Computed values

When BaCu3Ga2 (Cmcm, #63) is calculated with r²SCAN, the magnitude of the Ga quadrupole coupling constant is 14.6 MHz and the max. NQR freq. (Ga) is 8.22 MHz.
We ran r2SCAN+rVV10 on BaCa2ZnSe4 (Cmcm, #63) and found that its magnitude of the Ca quadrupole coupling constant is 1.27 MHz, its max. NQR freq. (Ca) is 0.272 MHz, its electric field gradient V_zz at Zn is -1.95 ×10²¹ V/m², its electric field gradient asymmetry η at the zinc nucleus is 0.47, its magnitude of the Zn quadrupole coupling constant is 5.74 MHz and its max. NQR freq. (Zn) is 1.66 MHz.
We ran r2SCAN+rVV10 on C18H16FeNO3Re (P-1, #2) and found that its magnitude of the Re quadrupole coupling constant is 1542 MHz, its max. NQR freq. (Re) is 459 MHz, its electric field gradient V_zz at Fe is 12.1 ×10²¹ V/m² and its electric field gradient asymmetry η at the iron nucleus is 0.12.
We ran r2SCAN+rVV10 on CuGaGeTe4 (I-4, #82) and found that its magnitude of the Ga quadrupole coupling constant is 1.91 MHz, its max. NQR freq. (Ga) is 0.957 MHz, its electric field gradient V_zz at Ge is 0.191 ×10²¹ V/m², its electric field gradient asymmetry η at the germanium nucleus is 0.00, its magnitude of the Ge quadrupole coupling constant is 0.907 MHz and its max. NQR freq. (Ge) is 0.151 MHz.
We ran r²SCAN on Ag2RhIn (P4/mmm, #123) and found that its magnitude of the In quadrupole coupling constant is 187 MHz and its max. NQR freq. (In) is 31.2 MHz.
When CuMnPtO6 (C2/c) is calculated with r2SCAN+U, the magnitude of the Mn quadrupole coupling constant is 4.81 MHz and the max. NQR freq. (Mn) is 1.36 MHz.
When TiIrCu (Cmcm, #63) is calculated with r²SCAN, the magnitude of the Cu quadrupole coupling constant is 21.7 MHz and the max. NQR freq. (Cu) is 10.8 MHz.
When NiCu (P-3m1, #164) is calculated with r²SCAN, the magnitude of the Cu quadrupole coupling constant is 0.813 MHz and the max. NQR freq. (Cu) is 0.407 MHz.